Compound	Space group	System	Method	Remark	Result
beta-SiC	-	yttrium atom occupying a silicon lattice site (Y_Si), charge -1, no free-carrier scattering, 1e20 defects/cm³	r2SCAN + T-matrix and Boltzmann transport	this method missed its lab check on dopants that give free carriers; the defect's scattering is probably a little low; may not be converged in the phonon mesh	reduction in lattice thermal conductivity at 300 K 60 %; increase in inverse thermal conductivity at 300 K 3.0 m K/kW
the gas-phase dissociative ionization e⁻ + AlEt3 → AlEt2 + C2H5⁺ + 2 e⁻	-	-	CCSD(T)//ωB97X-D3(BJ)	not checked against measurements	thermodynamic threshold (T = 0 K) 11.38 eV
CH3CH* → CH3* + CH* on N/Ti-terminated TiN(100)	-	-	rev-vdW-DF2	not checked against measurements	reaction energy at infinite separation of the adsorbed species 0.65 eV
β-Si3N4	P63/m	arsenic atom occupying a nitrogen lattice site (As_N), 6h N site, neutral, As relaxed off the site, 1e20 defects/cm³, 300 K, relaxation-time approximation	r2SCAN + T-matrix and Boltzmann transport	this method missed its lab check; may not be converged in the phonon mesh; this method makes the pure crystal's conductivity far too high	frequency at which the cumulative κL reaches 50% of its total 2.8 THz; cutoff phonon mean free path for 50% accumulation of κ_lat 160 nm